Computed values

We ran a learned potential, Reuss's bound at 300 K, on a structure that the potential relaxed and DFT didn't on Sn3Zr5Si (P6_3/mcm) and found that its Reuss bulk modulus at 300 K by a learned potential is 118.1 GPa.
When Hg3In4 (I-43d) is calculated with a learned potential, Reuss's bound at 300 K, on a structure that the potential relaxed and DFT didn't, the Reuss bulk modulus at 300 K by a learned potential is 38.3 GPa.
When Tl6CaSr (P4/mmm) is calculated with a learned potential, Reuss's bound at 300 K, on a structure that the potential relaxed and DFT didn't, the Reuss bulk modulus at 300 K by a learned potential is 38.3 GPa.
When NdZn (Pm-3m) is calculated with PET-OMat, Reuss's bound at 300 K (on a structure that the potential relaxed and DFT didn't), the Reuss bulk modulus at 300 K by a learned potential is 49 GPa.
We ran PET-OMAD, Reuss's bound at 300 K (on a structure that the potential relaxed and DFT didn't) on TaSiSb (P4/nmm) and found that its Reuss bulk modulus at 300 K by a learned potential is 141 GPa.
We ran a learned potential, Reuss's bound at 300 K, on a structure that the potential relaxed and DFT didn't on Zr2MnLi4Br12 (Cmmm) and found that its Reuss bulk modulus at 300 K by a learned potential is 21.6 GPa.
We ran PET-MAD, Reuss's bound at 300 K (on a structure that the potential relaxed and DFT didn't) on RuLaPO (P4/nmm) and found that its Reuss bulk modulus at 300 K by a learned potential is 94 GPa.
We ran PET-OMAD, Reuss's bound at 300 K (on a structure that the potential relaxed and DFT didn't) on SnIrNb (F-43m) and found that its Reuss bulk modulus at 300 K by a learned potential is 172 GPa.